Relaxed structures from a DFT study of interstitial H in amorphous In-Ta oxide (In:Ta = 5:1)

They can include metastable forms and reference structures, such as a clean host or a free molecule. Learned potentials proposed many of the starting structures, and made any amorphous part.

A periodic cell (HIn50O100Ta10, charge +1), relaxed in r2SCAN:
161
Lattice="12.7856 0 0 0 12.7856 0 0 0 12.7856" pbc="T T T"
Ta 4.118 8.872 0.146
O 10.96 8.651 0.21
In 0.31 8.688 0.384
O 12.499 6.514 0.549
O 2.911 10.373 0.486
O 12.186 1.253 0.582
In 9.278 9.727 0.641
O 9.079 1.853 0.651
O 10.216 4.78 0.742
Ta 10.511 6.589 0.688
O 1.65 12.677 0.737
In 11.059 2.935 0.878
Ta 4.878 5.806 0.977
O 2.901 2.558 1.135
O 5.482 9.696 1.135
O 10.079 11.701 1.095
In 12.231 12.076 1.341
O 6.692 6.426 1.351
In 4.819 1.842 1.452
O 4.055 7.42 1.484
O 9.192 7.599 1.8
O 4.544 12.538 1.818
O 1.393 5.006 1.928
O 6.712 2.959 1.991
In 6.401 11.561 1.983
Ta 2.698 11.671 2.071
In 7.075 8.261 2.22
O 8.019 10.23 2.336
O 0.514 8.213 2.404
O 4.524 4.833 2.547
O 11.225 6.397 2.69
O 1.076 10.748 2.668
Ta 0.418 6.318 2.841
In 8.53 2.275 2.854
O 10.437 3.04 2.88
In 2.517 3.462 3.004
O 7.918 0.294 3.209
In 9.514 11.621 3.211
O 2.378 0.28 3.313
O 3.578 10.33 3.273
O 11.647 12.12 3.337
O 4.368 2.297 3.43
O 0.604 2.68 3.382
O 2.171 6.87 3.698
O 5.67 8.706 3.681
In 2.075 8.94 3.714
In 9.99 7.638 3.802
In 5.771 3.796 3.975
O 10.344 9.718 4.019
O 5.835 11.625 4.211
In 0.481 0.86 4.341
O 7.949 7.529 4.373
In 11.682 3.504 4.484
O 0.035 5.564 4.543
In 12.325 10.464 4.525
In 4.079 0.547 4.588
O 7.663 3.248 4.558
Ta 4.946 9.963 4.779
O 11.331 1.369 5.027
O 3.109 4.154 4.97
O 5.601 5.99 5.087
In 3.522 6.201 5.081
O 0.659 8.86 5.26
O 8.976 11.707 5.314
In 7.262 0.215 5.389
O 3.589 8.631 5.431
O 0.779 11.912 5.455
O 5.607 1.492 5.616
O 10.859 7.597 5.712
O 2.366 1.164 5.819
O 3.701 11.493 5.788
Ta 6.836 7.276 5.934
O 10.296 4.257 5.977
O 6.258 9.335 6.122
In 9.484 9.81 6.109
O 0.102 3.116 6.167
In 0.185 6.991 6.2
In 10.54 0.111 6.334
In 8.443 3.381 6.512
O 11.309 10.805 6.502
In 2.085 3.172 6.557
O 7.821 5.707 6.608
O 8.719 1.267 6.722
O 2.324 6.501 6.795
Ta 2.17 12.213 6.823
In 9.845 6.235 6.934
O 8.484 8.181 6.927
In 2.779 8.63 7.374
O 1.756 10.467 7.482
O 6.565 12.596 7.481
O 6.695 3.326 7.638
O 11.881 5.901 7.639
In 5.334 1.722 7.697
In 11.697 3.793 7.687
O 5.825 7.084 7.702
O 0.714 0.291 8.026
O 3.491 2.734 7.964
In 6.418 10.508 7.973
O 8.533 10.703 8.036
In 12.532 10.085 8.061
O 0.595 8.142 8.213
O 4.532 9.64 8.306
O 3.438 12.674 8.281
O 10.579 0.219 8.441
O 1.184 4.149 8.397
In 6.373 5.162 8.411
O 9.54 4.101 8.501
In 8.423 0.086 8.613
In 2.688 5.487 8.789
O 9.717 6.794 9.022
In 8.875 8.714 8.989
O 10.882 9.146 9.12
O 3.213 7.522 9.164
O 12.032 2.45 9.315
Ta 12.229 0.501 9.446
In 11.838 7.079 9.453
O 4.6 5.135 9.561
In 2.933 1.43 9.664
In 5.178 7.872 9.705
In 3.938 11.065 9.724
O 12.374 11.333 9.738
O 5.108 1.949 9.821
O 7.012 8.896 9.763
O 6.074 11.495 9.94
O 7.536 5.802 10.032
Ta 9.412 5.028 10.165
O 2.102 10.216 10.252
In 0.386 3.923 10.355
O 11.354 5.174 10.377
In 1.749 8.179 10.438
O 8.003 0.72 10.516
O 1.353 5.918 10.524
O 0.956 0.735 10.802
O 2.485 2.998 10.96
O 12.566 8.339 11.01
In 11.266 10.095 11.035
In 5.918 0.474 11.087
O 3.621 12.658 11.109
O 11.021 0.408 11.196
In 4.549 3.717 11.152
O 4.687 9.571 11.206
O 8.831 3.713 11.303
O 9.252 10.663 11.422
In 6.869 10.232 11.461
In 1.713 11.635 11.671
O 9.398 6.549 11.839
O 5.16 7.277 11.922
H 11.547 0.778 11.96
In 7.262 6.693 12.003
In 9.105 0.026 12.192
O 5.667 2.109 12.374
O 0.205 3.707 12.435
O 6.109 4.755 12.357
O 2.223 7.922 12.494
O 3.545 5.044 12.594
In 1.517 5.533 12.624
O 12.722 10.726 12.565
In 1.382 1.938 12.694
O 7.602 8.705 12.674
O 7.002 12.03 12.724
In 7.502 3.187 12.784

A periodic cell (HIn50O100Ta10, charge +1), relaxed in HSE06:
161
Lattice="12.7856 0 0 0 12.7856 0 0 0 12.7856" pbc="T T T"
Ta 4.084 8.822 0.14
O 7.62 8.75 0.052
O 10.975 8.633 0.288
In 0.321 8.697 0.377
O 2.852 10.323 0.477
O 12.195 1.247 0.566
O 9.089 1.844 0.634
O 12.533 6.516 0.59
Ta 10.53 6.601 0.735
In 9.321 9.758 0.677
O 1.663 12.684 0.686
O 10.314 4.788 0.783
In 11.067 2.919 0.86
Ta 4.929 5.793 0.965
O 5.425 9.734 1.046
O 2.87 2.549 1.102
O 10.083 11.722 1.116
In 4.752 1.754 1.348
O 6.724 6.439 1.298
In 12.221 12.075 1.351
O 4.071 7.4 1.481
O 4.514 12.488 1.734
O 6.715 2.802 1.94
O 1.412 4.998 1.945
O 9.205 7.568 1.867
In 6.343 11.49 1.95
Ta 2.657 11.65 2.029
In 7.136 8.232 2.237
O 0.592 8.22 2.375
O 8.021 10.271 2.35
O 4.659 4.827 2.57
O 1.012 10.786 2.605
O 11.26 6.466 2.714
In 8.587 2.252 2.801
Ta 0.444 6.335 2.829
O 10.483 3 2.877
In 2.488 3.415 2.982
In 9.496 11.615 3.24
O 2.378 0.249 3.289
O 7.989 0.328 3.276
O 4.311 2.217 3.336
O 3.516 10.346 3.265
O 0.611 2.644 3.42
O 11.612 12.107 3.353
O 5.713 8.888 3.574
O 2.183 6.883 3.699
In 2.055 8.948 3.746
In 5.817 3.547 3.814
In 9.984 7.634 3.854
O 10.31 9.718 4.075
O 5.781 11.712 4.175
In 0.499 0.807 4.326
O 7.935 7.58 4.417
O 7.703 3.267 4.49
In 11.698 3.481 4.5
O 0.049 5.577 4.525
In 12.286 10.46 4.542
In 4.063 0.534 4.584
Ta 4.922 10.011 4.736
O 3.074 4.103 4.95
O 11.409 1.362 5.085
In 3.471 6.129 5.062
O 5.491 6.323 5.221
O 0.592 8.83 5.224
In 7.275 0.285 5.351
O 3.562 8.74 5.412
O 8.956 11.724 5.368
O 0.798 11.856 5.425
O 5.613 1.568 5.54
O 10.842 7.554 5.741
O 2.33 1.135 5.805
O 3.721 11.535 5.807
O 10.284 4.257 5.981
Ta 6.853 7.342 5.998
O 6.227 9.396 6.096
In 9.469 9.848 6.145
O 0.087 3.21 6.201
In 0.16 6.969 6.199
In 10.53 0.132 6.338
In 8.431 3.42 6.462
O 11.292 10.816 6.526
In 2.06 3.143 6.557
O 7.827 5.741 6.607
O 8.714 1.308 6.709
O 2.321 6.541 6.781
Ta 2.147 12.195 6.826
In 9.834 6.236 6.982
O 8.501 8.258 6.982
In 2.793 8.633 7.353
O 1.736 10.432 7.447
O 6.549 12.706 7.456
In 5.368 1.818 7.643
O 6.707 3.401 7.596
In 11.655 3.806 7.705
O 11.872 5.903 7.662
O 5.957 7.155 7.845
O 3.477 2.631 7.912
In 6.329 10.667 7.862
O 0.666 0.267 7.981
In 12.517 10.073 8.064
O 8.416 10.726 8.109
O 0.561 8.14 8.238
O 4.571 9.652 8.314
O 3.358 12.585 8.318
O 10.562 0.243 8.433
O 1.25 4.166 8.399
O 9.565 4.112 8.534
In 6.413 5.201 8.455
In 8.425 0.117 8.605
In 2.702 5.528 8.79
In 8.815 8.741 9.033
O 9.678 6.8 9.055
O 10.83 9.169 9.124
O 3.225 7.553 9.152
O 12.073 2.455 9.301
Ta 12.231 0.507 9.428
O 4.595 5.067 9.513
In 11.781 7.111 9.452
In 2.991 1.402 9.65
In 5.186 7.948 9.708
O 12.355 11.338 9.713
O 5.141 1.914 9.766
In 3.924 11.03 9.756
O 6.09 11.408 9.939
O 7.562 5.678 10.108
Ta 9.438 5.009 10.215
O 7.139 8.587 10.17
In 0.415 3.953 10.326
O 2.083 10.197 10.255
O 11.383 5.199 10.377
In 1.716 8.16 10.418
O 8 0.693 10.511
O 1.4 5.916 10.537
O 0.961 0.708 10.762
O 2.526 2.952 10.941
In 5.926 0.438 11.035
O 12.536 8.346 11.012
In 11.268 10.113 11.021
O 3.646 12.635 11.104
O 11.016 0.419 11.175
In 4.545 3.723 11.151
O 4.66 9.53 11.19
O 8.921 3.67 11.352
In 6.834 10.202 11.547
O 9.284 10.657 11.465
In 1.692 11.621 11.654
H 11.545 0.77 11.936
O 9.407 6.536 11.889
In 7.285 6.824 11.94
O 5.154 7.257 11.946
In 9.109 0.01 12.187
O 5.659 2.076 12.317
O 0.244 3.705 12.391
O 6.097 4.715 12.367
O 2.208 7.901 12.465
In 1.377 1.927 12.639
O 3.556 5.033 12.62
In 1.533 5.524 12.636
O 12.698 10.731 12.556
In 7.486 3.153 12.737
O 7 12.021 12.716

A periodic cell (HIn50O100Ta10, charge -1), relaxed in r2SCAN:
161
Lattice="12.7856 0 0 0 12.7856 0 0 0 12.7856" pbc="T T T"
O 7.569 8.687 0.038
O 10.912 8.678 0.185
Ta 4.104 8.795 0.223
O 12.386 6.468 0.341
In 0.271 8.589 0.371
O 2.906 10.325 0.538
O 9.069 1.843 0.665
Ta 10.479 6.558 0.666
In 11.025 2.968 0.81
O 10.067 4.782 0.823
In 9.238 9.707 0.756
O 12.283 1.374 0.904
O 1.603 12.572 0.852
Ta 4.898 5.806 1.019
In 12.063 12.155 1.128
O 2.903 2.458 1.162
O 5.473 9.596 1.245
O 9.972 11.718 1.152
In 4.855 1.794 1.446
O 6.704 6.392 1.408
O 4.002 7.378 1.597
O 9.234 7.615 1.835
O 4.547 12.493 1.802
O 1.3 4.924 1.939
O 6.739 2.91 1.972
In 6.386 11.498 2.013
Ta 2.721 11.624 2.141
O 0.67 8.075 2.342
In 7.047 8.208 2.335
O 8.007 10.202 2.464
O 4.529 4.759 2.552
O 11.331 6.431 2.67
In 8.595 2.267 2.85
O 10.479 3.076 2.867
O 1.298 10.595 2.921
In 2.523 3.365 2.999
Ta 0.484 6.238 2.973
O 3.803 10.217 3.217
O 11.786 11.977 3.2
O 8.013 0.31 3.289
In 9.566 11.622 3.312
O 2.431 0.24 3.397
O 4.428 2.233 3.445
O 0.618 2.622 3.474
In 2.224 8.802 3.712
O 2.243 6.734 3.769
In 10.091 7.646 3.799
In 5.83 3.777 3.941
O 10.422 9.733 4.039
In 0.343 0.708 4.083
O 5.835 8.42 4.06
O 5.911 11.665 4.204
O 8.101 7.345 4.384
In 11.683 3.385 4.547
O 7.684 3.155 4.567
In 12.446 10.413 4.567
In 4.096 0.546 4.71
O 0.024 5.514 4.656
O 11.204 1.215 4.864
O 2.874 4.058 4.914
Ta 4.901 10.089 4.858
O 5.612 5.845 5.063
In 3.548 5.989 5.184
O 0.692 8.734 5.184
In 7.325 0.296 5.421
O 3.614 8.651 5.44
O 9.023 11.686 5.413
O 0.805 11.998 5.445
O 5.624 1.572 5.684
Ta 6.737 7.412 5.738
O 10.847 7.674 5.763
O 3.833 11.402 5.814
O 10.308 4.233 5.961
O 2.635 1.134 6.133
O 6.261 9.466 6.154
In 9.552 9.777 6.158
O 0.022 2.874 6.28
In 0.186 6.99 6.277
In 10.63 0.115 6.425
In 8.45 3.404 6.52
O 11.374 10.779 6.549
O 7.78 5.653 6.574
O 8.789 1.291 6.737
In 2.042 3.142 6.656
In 9.768 6.235 6.846
O 2.32 6.534 6.787
O 8.391 8.183 6.858
Ta 1.951 12.291 7.043
In 2.806 8.63 7.353
O 1.73 10.407 7.427
O 3.893 3.837 7.491
O 6.584 12.681 7.482
In 5.195 2.098 7.648
O 11.789 5.896 7.605
O 5.799 7.118 7.555
In 11.691 3.781 7.744
O 6.864 3.283 7.859
In 6.321 10.67 7.902
O 0.524 0.068 8.096
O 8.429 10.643 8.146
O 0.531 8.128 8.244
In 12.533 10.106 8.19
In 6.378 5.217 8.284
H 2.065 2.055 8.433
O 1.123 4.285 8.351
O 4.595 9.57 8.376
O 3.365 12.453 8.4
O 10.518 0.188 8.513
O 9.612 3.979 8.521
In 8.381 0.142 8.621
In 2.855 5.405 8.669
In 8.738 8.641 8.946
O 9.631 6.735 8.961
O 3.19 7.503 9.121
O 10.771 9.114 9.129
O 12.078 2.384 9.407
In 11.733 7.08 9.41
O 4.888 1.964 9.724
O 4.739 5.349 9.701
In 5.15 7.784 9.682
Ta 11.983 0.471 9.803
In 2.791 1.26 9.823
In 3.919 10.942 9.811
O 12.272 11.28 9.884
O 7.551 5.629 10.028
O 6.076 11.409 9.974
Ta 9.408 4.959 10.136
O 7.073 8.469 10.14
In 0.457 3.928 10.333
O 11.368 5.17 10.326
O 2.059 10.128 10.299
In 1.717 8.051 10.428
O 7.909 0.741 10.535
O 1.489 5.839 10.559
In 5.835 0.468 11.021
O 0.926 0.608 10.954
O 12.536 8.293 10.983
O 2.473 2.983 11.053
In 11.152 9.971 11.087
In 4.514 3.777 11.169
O 3.641 12.581 11.2
O 10.898 0.382 11.294
O 8.947 3.648 11.348
O 4.692 9.497 11.277
In 6.877 10.169 11.512
O 9.166 10.642 11.508
O 9.395 6.538 11.81
In 1.704 11.513 11.773
In 7.25 6.753 11.922
O 5.115 7.229 12.083
In 9.006 0.017 12.228
O 5.647 2.115 12.315
O 0.147 3.683 12.415
O 6.125 4.765 12.373
O 2.213 7.873 12.501
O 12.69 10.648 12.614
O 3.539 5.002 12.681
In 1.499 5.495 12.651
In 1.332 1.916 12.753
In 7.51 3.203 12.764
O 6.946 12.005 12.759

A periodic cell (HIn50O100Ta10, charge -1), relaxed in HSE06:
161
Lattice="12.7856 0 0 0 12.7856 0 0 0 12.7856" pbc="T T T"
O 10.938 8.669 0.193
Ta 4.146 8.824 0.195
O 12.447 6.487 0.367
In 0.307 8.588 0.373
O 3.026 10.391 0.559
O 9.059 1.837 0.652
Ta 10.532 6.565 0.684
In 9.209 9.658 0.689
O 10.217 4.776 0.823
O 12.284 1.334 0.908
In 11.015 2.907 0.877
O 1.637 12.566 0.858
Ta 4.875 5.805 0.982
O 9.986 11.673 1.144
In 12.07 12.117 1.141
O 2.889 2.456 1.194
O 5.554 9.534 1.25
O 6.686 6.442 1.385
In 4.838 1.8 1.493
O 4.023 7.384 1.535
O 9.217 7.592 1.799
O 4.593 12.515 1.863
O 6.728 2.889 1.964
O 1.298 4.928 1.972
In 6.388 11.443 1.994
Ta 2.753 11.626 2.168
O 0.732 8.094 2.327
In 7.041 8.173 2.448
O 8.02 10.14 2.405
O 4.55 4.781 2.506
O 11.355 6.516 2.664
In 8.544 2.227 2.877
O 10.421 3.034 2.905
O 1.329 10.617 2.922
In 2.465 3.337 3.019
Ta 0.51 6.275 2.984
O 3.825 10.219 3.236
O 11.782 11.957 3.201
O 8.021 0.277 3.304
In 9.553 11.577 3.28
O 2.446 0.273 3.391
O 4.438 2.293 3.497
O 0.568 2.598 3.491
In 2.23 8.826 3.743
O 2.266 6.756 3.775
In 10.061 7.65 3.797
In 5.842 3.865 3.9
O 10.411 9.716 4.046
In 0.341 0.676 4.081
O 5.798 8.385 4.126
O 6.008 11.544 4.197
O 8.067 7.339 4.344
O 7.643 3.187 4.554
In 11.639 3.341 4.577
O 0.012 5.555 4.642
In 12.423 10.408 4.582
In 4.04 0.624 4.759
O 11.251 1.196 4.914
O 2.777 4.074 4.9
Ta 4.894 10.113 4.906
O 5.581 5.819 5.059
O 0.642 8.712 5.141
In 3.524 5.962 5.204
O 9.064 11.674 5.379
O 0.808 11.974 5.428
In 7.295 0.164 5.461
O 3.562 8.72 5.468
O 5.61 1.464 5.791
Ta 6.72 7.415 5.767
O 10.822 7.639 5.755
O 3.833 11.469 5.77
O 10.261 4.204 5.988
O 2.541 1.169 6.131
O 6.229 9.423 6.196
In 9.553 9.783 6.163
O 12.755 2.953 6.315
In 0.173 6.992 6.273
In 10.591 0.1 6.425
In 8.402 3.378 6.504
O 7.776 5.669 6.579
O 11.381 10.764 6.553
O 8.741 1.275 6.721
In 1.974 3.172 6.656
In 9.765 6.212 6.839
O 2.318 6.55 6.791
O 8.381 8.177 6.825
Ta 1.918 12.297 7.04
O 3.828 3.877 7.427
In 2.8 8.634 7.388
O 1.711 10.415 7.422
O 6.676 12.437 7.448
O 5.769 7.099 7.536
In 5.13 2.227 7.644
O 11.788 5.893 7.607
In 11.635 3.793 7.789
O 6.834 3.339 7.855
In 6.438 10.457 8.03
O 0.505 0.085 8.081
O 8.587 10.606 8.097
O 0.544 8.127 8.23
In 12.531 10.095 8.189
In 6.427 5.271 8.328
O 1.133 4.306 8.384
O 4.537 9.57 8.377
O 3.318 12.476 8.381
O 10.511 0.226 8.502
H 2.063 2.088 8.453
In 8.376 0.085 8.605
O 9.576 4.023 8.565
In 2.859 5.415 8.667
In 8.823 8.625 8.927
O 9.663 6.735 8.954
O 3.202 7.477 9.15
O 10.835 9.068 9.168
O 12.079 2.393 9.413
In 11.788 7.061 9.416
O 4.873 1.987 9.706
O 4.737 5.281 9.684
In 5.149 7.808 9.736
O 6.966 8.853 9.719
Ta 11.973 0.474 9.796
In 2.773 1.26 9.821
In 3.916 10.976 9.766
O 12.249 11.29 9.859
O 6.04 11.48 9.964
O 7.552 5.812 10.055
Ta 9.409 5.018 10.169
In 0.471 3.909 10.337
O 11.364 5.164 10.334
O 2.081 10.144 10.312
O 7.913 0.709 10.52
In 1.752 8.06 10.456
O 1.469 5.841 10.605
In 5.83 0.504 10.991
O 0.92 0.595 10.954
O 12.575 8.283 10.993
O 2.478 2.959 11.08
In 11.201 9.966 11.097
In 4.49 3.767 11.171
O 3.637 12.597 11.171
O 10.89 0.407 11.273
O 8.824 3.731 11.342
O 4.724 9.539 11.271
In 6.894 10.225 11.432
O 9.229 10.663 11.486
O 9.429 6.508 11.843
In 1.753 11.519 11.79
In 7.277 6.67 12.04
O 5.145 7.244 11.992
In 9.019 12.782 12.218
O 5.611 2.097 12.329
O 0.164 3.641 12.415
O 6.104 4.74 12.398
O 2.275 7.998 12.493
O 7.626 8.673 12.556
O 12.731 10.645 12.618
O 3.512 5.023 12.66
In 1.458 5.405 12.669
In 1.335 1.88 12.761
In 7.471 3.142 12.762
O 6.979 11.978 12.759

A periodic cell (In50O100Ta10), relaxed in r2SCAN:
160
Lattice="12.7856 0 0 0 12.7856 0 0 0 12.7856" pbc="T T T"
O 7.568 8.713 0.003
O 10.939 8.675 0.149
Ta 4.12 8.807 0.199
In 0.296 8.619 0.353
O 12.46 6.482 0.455
O 9.092 1.849 0.643
Ta 10.494 6.581 0.65
O 2.883 10.303 0.555
O 10.116 4.795 0.746
In 9.253 9.704 0.713
In 11.028 2.968 0.791
O 1.611 12.578 0.838
O 12.308 1.395 0.95
Ta 4.922 5.803 0.955
O 2.924 2.474 1.115
O 9.987 11.714 1.127
In 12.069 12.167 1.107
O 5.469 9.605 1.24
In 4.877 1.816 1.427
O 6.711 6.42 1.367
O 4.014 7.365 1.54
O 9.243 7.63 1.794
O 4.549 12.505 1.808
O 1.377 4.969 1.888
O 6.755 2.941 1.955
In 6.401 11.515 1.998
Ta 2.727 11.641 2.136
In 7.042 8.223 2.328
O 0.567 8.159 2.372
O 8.018 10.208 2.429
O 4.551 4.765 2.492
O 11.271 6.392 2.662
In 8.591 2.286 2.837
O 10.467 3.122 2.834
In 2.571 3.444 2.949
Ta 0.444 6.274 2.852
O 1.284 10.643 2.937
O 7.994 0.318 3.241
O 3.785 10.233 3.23
O 11.781 12.007 3.185
In 9.558 11.636 3.275
O 2.413 0.255 3.39
O 4.423 2.252 3.413
O 0.685 2.694 3.497
O 2.194 6.801 3.704
In 2.18 8.855 3.716
In 10.086 7.672 3.777
In 0.326 0.765 4.033
In 5.802 3.803 3.955
O 10.417 9.758 4.04
O 5.81 8.448 4.054
O 5.916 11.649 4.195
O 8.09 7.403 4.337
In 11.682 3.456 4.494
O 7.667 3.155 4.557
O 0.043 5.525 4.554
In 12.436 10.459 4.562
In 4.088 0.57 4.674
O 11.185 1.275 4.806
O 3.044 4.146 4.873
Ta 4.895 10.109 4.858
O 5.621 5.888 5.054
In 3.561 6.154 5.099
O 0.732 8.831 5.273
In 7.328 0.329 5.389
O 3.607 8.624 5.447
O 9.024 11.741 5.377
O 0.747 12.096 5.486
O 5.621 1.559 5.647
Ta 6.752 7.446 5.725
O 10.892 7.649 5.715
O 3.815 11.435 5.816
O 10.316 4.253 5.948
O 2.629 1.198 6.1
O 6.274 9.494 6.143
In 9.532 9.84 6.136
O 0.015 2.898 6.218
In 0.194 6.981 6.199
In 10.633 0.173 6.374
In 2.021 3.226 6.477
In 8.449 3.429 6.497
O 7.806 5.692 6.539
O 11.366 10.826 6.525
O 8.794 1.315 6.731
In 9.803 6.248 6.827
O 2.306 6.471 6.759
O 8.43 8.212 6.821
Ta 1.955 12.377 7.009
In 2.728 8.648 7.336
O 5.842 7.16 7.544
O 1.76 10.516 7.482
O 6.584 12.724 7.486
O 11.845 5.9 7.589
In 5.224 1.977 7.657
O 3.691 3.487 7.695
In 11.701 3.779 7.718
O 6.804 3.317 7.767
In 6.334 10.695 7.89
In 12.534 10.111 8.133
O 8.448 10.678 8.107
O 0.675 0.3 8.154
O 0.575 8.163 8.197
O 1.118 4.141 8.343
In 6.439 5.256 8.262
O 4.571 9.623 8.337
O 3.405 12.669 8.401
O 10.572 0.214 8.475
O 9.613 4.02 8.498
In 8.42 0.153 8.598
In 2.824 5.342 8.655
O 9.664 6.761 8.931
In 8.762 8.662 8.916
O 3.196 7.49 9.07
O 10.8 9.137 9.095
O 12.02 2.413 9.422
In 11.764 7.099 9.376
O 4.747 5.33 9.602
In 5.149 7.821 9.627
Ta 12.007 0.5 9.79
O 4.954 1.944 9.764
In 3.928 10.984 9.776
O 12.319 11.317 9.813
In 2.869 1.255 9.885
O 6.087 11.43 9.947
O 7.574 5.67 10.004
Ta 9.423 4.986 10.126
O 7.077 8.513 10.081
In 0.417 3.945 10.326
O 11.377 5.209 10.333
O 2.089 10.144 10.29
In 1.747 8.066 10.397
O 7.963 0.736 10.516
O 1.486 5.843 10.499
O 0.98 0.647 10.938
O 2.493 3.001 10.891
In 5.899 0.462 11.05
O 12.562 8.297 10.957
In 11.192 10.001 11.045
In 4.581 3.78 11.09
O 3.676 12.553 11.228
O 10.963 0.373 11.31
O 8.95 3.661 11.312
O 4.699 9.528 11.261
In 6.886 10.182 11.476
O 9.2 10.651 11.472
O 9.403 6.567 11.792
In 1.733 11.517 11.77
In 7.262 6.785 11.893
O 5.121 7.242 12.023
In 9.043 0.021 12.21
O 5.684 2.125 12.313
O 6.16 4.782 12.32
O 0.194 3.694 12.4
O 2.215 7.861 12.475
O 3.576 4.978 12.597
In 1.553 5.527 12.603
O 12.698 10.671 12.576
O 6.962 12.013 12.735
In 1.335 1.922 12.755
In 7.536 3.221 12.753

A periodic cell (HIn50O100Ta10, charge +1), relaxed in r2SCAN:
161
Lattice="12.7856 0 0 0 12.7856 0 0 0 12.7856" pbc="T T T"
Ta 4.148 8.839 0.146
O 10.941 8.673 0.164
In 0.296 8.636 0.359
O 12.456 6.464 0.462
O 2.954 10.351 0.479
O 9.108 1.865 0.599
Ta 10.472 6.587 0.629
In 10.98 2.988 0.679
O 10.047 4.806 0.731
In 9.233 9.702 0.656
O 1.619 12.619 0.773
Ta 4.873 5.785 0.939
O 2.918 2.496 1.139
O 10.085 11.71 1.105
O 12.388 1.454 1.166
O 5.513 9.564 1.224
O 6.668 6.448 1.329
In 12.213 12.079 1.275
In 4.864 1.826 1.472
O 4.008 7.367 1.468
O 9.194 7.61 1.747
O 4.564 12.509 1.812
O 1.347 4.928 1.86
H 12.766 1.86 2.039
O 6.758 2.981 1.968
In 6.422 11.519 1.973
Ta 2.735 11.619 2.079
O 0.534 8.142 2.365
In 7.025 8.209 2.365
O 8.027 10.179 2.363
O 4.508 4.78 2.483
O 11.235 6.38 2.632
In 8.579 2.268 2.823
O 10.475 3.058 2.77
Ta 0.413 6.252 2.814
O 1.22 10.634 2.759
In 2.533 3.439 2.982
O 7.968 0.289 3.174
O 3.726 10.219 3.216
In 9.563 11.621 3.22
O 2.401 0.219 3.333
O 0.597 2.553 3.304
O 11.751 12.027 3.292
O 4.401 2.3 3.447
O 2.167 6.779 3.669
In 2.135 8.852 3.689
In 10.043 7.634 3.756
In 5.823 3.846 3.937
O 10.367 9.713 4.014
O 5.761 8.406 4.059
O 5.94 11.546 4.154
O 8.042 7.382 4.295
In 0.483 0.778 4.375
In 11.648 3.431 4.44
O 7.658 3.125 4.545
O 0.012 5.485 4.504
In 12.373 10.405 4.547
In 4.034 0.561 4.638
O 11.274 1.276 4.915
O 2.987 4.128 4.946
Ta 4.878 10.08 4.854
O 5.585 5.844 5.041
In 3.526 6.161 5.083
O 0.693 8.789 5.234
O 9.01 11.731 5.305
In 7.297 0.241 5.362
O 3.563 8.594 5.423
O 0.796 11.865 5.498
O 5.594 1.428 5.631
Ta 6.724 7.424 5.734
O 10.874 7.588 5.683
O 2.347 1.124 5.847
O 3.79 11.417 5.777
O 10.284 4.203 5.926
O 0.052 2.978 6.133
In 9.482 9.831 6.084
In 0.171 6.947 6.174
O 6.239 9.456 6.153
In 10.563 0.124 6.376
In 8.402 3.389 6.493
O 7.773 5.687 6.525
O 11.318 10.795 6.513
In 2.035 3.154 6.557
O 8.741 1.275 6.728
In 9.778 6.214 6.81
O 2.298 6.467 6.777
O 8.407 8.191 6.785
Ta 2.008 12.294 7.008
In 2.745 8.629 7.341
O 5.773 7.13 7.521
O 1.749 10.47 7.522
O 6.59 12.617 7.488
O 6.668 3.31 7.64
In 11.658 3.756 7.641
O 11.835 5.865 7.58
In 5.322 1.707 7.706
O 3.455 2.706 7.96
In 6.401 10.543 7.979
O 8.535 10.694 8.018
O 0.737 0.281 8.13
In 12.509 10.106 8.113
In 6.393 5.234 8.239
O 0.564 8.143 8.202
O 1.148 4.155 8.34
O 4.514 9.628 8.321
O 3.505 12.653 8.262
O 10.57 0.218 8.478
O 9.519 4.064 8.463
In 8.416 0.102 8.612
In 2.689 5.463 8.746
O 9.678 6.776 8.905
In 8.832 8.675 8.875
O 3.19 7.509 9.13
O 10.84 9.128 9.119
O 12.006 2.435 9.305
In 11.789 7.075 9.38
O 4.629 5.164 9.47
In 5.16 7.866 9.637
In 2.906 1.408 9.657
O 6.987 8.89 9.688
In 3.937 11.046 9.738
Ta 12.019 0.524 9.765
O 5.081 1.948 9.832
O 12.313 11.347 9.801
O 6.071 11.515 9.933
O 7.507 5.807 9.967
Ta 9.369 5.034 10.093
In 0.351 3.933 10.303
O 11.32 5.184 10.319
O 2.095 10.2 10.262
In 1.727 8.158 10.404
O 7.999 0.722 10.525
O 1.359 5.875 10.497
O 0.981 0.728 10.861
O 2.474 3.022 10.923
O 12.55 8.297 10.979
In 5.914 0.479 11.102
In 4.576 3.74 11.072
In 11.225 10.018 11.055
O 3.611 12.65 11.111
O 4.723 9.585 11.232
O 11.035 0.515 11.335
O 8.841 3.722 11.269
In 6.909 10.24 11.398
O 9.25 10.7 11.443
In 1.724 11.604 11.691
O 9.398 6.573 11.756
O 5.128 7.262 11.896
In 7.252 6.714 11.964
In 9.113 0.023 12.193
O 6.12 4.771 12.31
O 5.679 2.118 12.381
O 0.097 3.598 12.367
O 3.543 5.008 12.548
O 2.216 7.892 12.462
In 1.449 1.944 12.633
In 1.528 5.551 12.584
O 7.606 8.709 12.58
O 12.728 10.693 12.571
O 6.998 12.012 12.727
In 7.511 3.215 12.757
